Crystal, Space group, System, Method, Remark, Result
MgZnSe2, P3m1, -, DFT-LDA, -, direction-averaged hole mass mh (harmonic mean) 0.306 m_e; Hill shear modulus 18.01 GPa; polycrystalline Young's modulus (Hill) 49.07 GPa; VRH Poisson's ratio 0.362; longitudinal wave velocity of the polycrystalline aggregate 4.418 km s⁻¹
Na2Mg2CS, P4mm, -, WC, -, direction-averaged hole mass mh (harmonic mean) 0.927 m_e
NaLiMg2F6, Amm2, at 2.5 GPa, DFT (r2SCAN), -, direction-averaged hole mass mh (harmonic mean) 2.284 m_e
Ge4S2SeTe, Cm, +1.5% uniaxial strain along [001], RPBE, doubtful: it relaxed to a cell whose proportions differ from the given one's by over 8%, direction-averaged hole mass mh (harmonic mean) 0.878 m_e; ΔE vs. the undeformed cell 0.699 meV/atom; applied uniaxial stress (σ > 0 for tension) 0.561 GPa